Task: estimate the r²SCAN result for Ta2NiIrP2 (P21/m) (superlattice period 4 + 4).
Answer: E_form -0.7 eV atom⁻¹

Task: estimate the GGA-PBEsol result for Fe3Al (Fm-3m).
Answer: DOS within ~0.4 eV of EF 1.047 states/eV per atom, spin polarization near the Fermi level -18.39 % and maximum site-projected spin moment 2.351 μB
As measured, it has an ordered moment of 2.14 μB (for Fe, Fe I site).

Task: estimate the GGA-PBEsol result for Mn2CoRhZn4 (P4/mmm) (superlattice period 1 + 1).
Answer: DOS within ~0.4 eV of EF 0.652 states/eV per atom, spin polarization near the Fermi level -47.44 %, maximum site-projected spin moment 3.441 μB, MAE per atom (> 0 for easy axis) 0.018 meV per atom, MAE density (easy axis if positive) 0.221 MJ/m³ and element-resolved orbital moment for the most magnetic element 0.017 μB

Task: estimate the SOGGA result for CuNi (P-3m1) (superlattice period 4 + 4).
Answer: total magnetic moment per atom 0.3 Bohr magnetons per atom

Task: estimate the OFR2 result for NbCrN (P4/nmm) (remark: doubtful: it includes the strain energy of another functional's geometry).
Answer: E_form -0.9 eV atom⁻¹

Q: What does HSE03 give for Mg3ZnSe2S2 (Cmm2) (1 + 1 superlattice)?
A: The onset of the high-absorption region (α ≥ 10/μm) is 4.448 eV, the reflectance at 589 nm is 14.07 %, the RI at 589 nm is 2.200, the extinction coefficient at 589 nm is 0.000, the RI at 193 nm is 2.749 and the extinction coefficient at 193 nm is 1.531.

Task: estimate the r²SCAN result for Zn2C (Fm-3m).
Answer: E_form 0.6 eV atom⁻¹

Q: What does SevenNet-0 (machine-learned potential) give for Ti2Sb (P63/mmc)?
A: The E_form is -0.5 eV atom⁻¹.

Task: estimate the GGA-PBEsol result for stannic sulfide (SnS2) (I-42d).
Answer: V/N 28 Å³ per atom

Q: What does DFT-LDA give for ScAgCuIn (F-43m)?
A: The V/N is 17 Å³ per atom.

Q: What does vdW-DF2 give for ZrSnS2TeSe (Pm) (2 + 2 superlattice) (remark: doubtful: it includes the strain energy of another functional's geometry)?
A: The E_form is -0.8 eV atom⁻¹.

Q: What does r²SCAN give for MoGeO2 (R-3m)?
A: The unit cell dimension a is 2.805 Å, the cell length c is 20.79 Å, the density is 7.053 g/cm3, the average nearest-neighbor distance is 2.109 Å and the average bond length from Mo to its 6 closest atoms is 2.106 Å.

Task: estimate the PET-OMat-S (machine-learned potential) result for PtAg3 (Pm-3m).
Answer: V/N 17 Å³ per atom

Q: What does AM05 give for MnP-type ZrTe (Pnma)?
A: The computed band gap is 0.0 eV.

Q: What does rMS-RPBEl give for RbZnAs (P63/mmc)?
A: The direction-averaged hole mass mh (harmonic mean) is 0.074 m_e.

Task: estimate the GGA-PBEsol result for MgCo2Zn3Si2 (P3m1).
Answer: V/N 13 Å³ per atom

Task: estimate the HSE result for Mg2SnSiN4 (Cm) (superlattice period 1 + 1).
Answer: density 4.260 g/cm3, average nearest-neighbor distance 1.889 Å, unit cell dimension a 10.73 Å, unit-cell parameter b 3.209 Å, cell length c 5.774 Å and β angle of the conventional unit cell 99.55 °

Task: estimate the r²SCAN result for Ga4PN2Sb (I-4).
Answer: density 5.661 g/cm3, average nearest-neighbor distance 2.127 Å, unit cell dimension a 5.184 Å, cell length c 10.03 Å and average bond length from Ga to its 2 closest atoms 2.018 Å

Task: estimate the PET-MAD-S 1.6 (machine-learned potential) result for ordered In2Se0.5S0.5 (R-3m) (superlattice period 2 + 2).
Answer: V/N 27 Å³ per atom

Task: estimate the PBEsol+DMFT result for HfTiI5Br (Amm2) (superlattice period 2 + 2).
Answer: maximum long-time d-shell magnetic moment in the paramagnetic phase 1.157 μB, largest instantaneous d-shell moment m_inst 1.714 μB and mass enhancement factor 3.212

Task: estimate the mBJ result for LiNbO3-type zinc tin trioxide.
Answer: electron effective mass 0.30 m_e

Task: estimate the HSE result for CaAu2Sn2 (C2/m).
Answer: DOS within ~0.4 eV of EF 0.306 states/eV per atom

Q: What does r²SCAN give for BaSrMg2P2H2 (P3m1) (superlattice period 2 + 2)?
A: The E_form is -0.9 eV atom⁻¹.

Q: What does HSE give for LaYTa2O8 (P2) (superlattice period 1 + 1)?
A: The V/N is 13 Å³ per atom.